First-principles data

Crystal  Space group  Method  Result
Mg8InSn4  Pm-3m  DFT-r2SCAN  ħω_p (intraband, unscreened) 4.15 eV; lowest bulk plasmon energy 11.97 eV; solar energy absorption of an opaque layer 44 %; visible light transmittance of a 10 nm film 14 %; average interband contribution to Im(ε) in the 800–2500 nm range 18
ScPtGaGe  Cmc21  DFT-r2SCAN  avg. Bader charge (Sc) 1.59 e; avg. Bader charge (Pt) -1.51 e; avg. Bader charge (Ga) 0.16 e; avg. Bader charge (Ge) -0.23 e
RbH2SBr  Pmma  r2SCAN+rVV10 shifted to the HSE06 gap  zero-frequency electronic refractive index 1.62; high-frequency relative permittivity 2.63; real refractive index (589 nm) 1.65; optical anisotropy Δn in the long-wavelength limit 0.085; birefringence at 589 nm 0.094; Abbe number 33
NdSeCl  Pnma  r2SCAN+rVV10 shifted to the HSE06 gap  zero-frequency electronic refractive index 2.27; high-frequency relative permittivity 5.17; real refractive index (589 nm) 2.40; optical anisotropy Δn in the long-wavelength limit 0.187; birefringence at 589 nm 0.259; Abbe number 13
Ba2GdNpO6  Fm-3m  DFT-HSE06  theoretical smallest valence-to-conduction band separation at the same k-point 3.05 eV
ordered LaPd2Sn0.5Si1.5  P-4m2  DFT-r2SCAN  bulk modulus K 121 GPa
MgZr5Sb3  P63/mcm  DFT-r2SCAN  lightness (L*) 76; CIE 1976 a* coordinate 4; CIELAB b* 7; CIELAB chroma C* 8
Na3NpBr6  P21/c  r2SCAN+U  avg. Bader vol. (Na) 10.5 Å3; avg. Bader vol. (Np) 22.0 Å3; avg. Bader vol. (Br) 42.6 Å3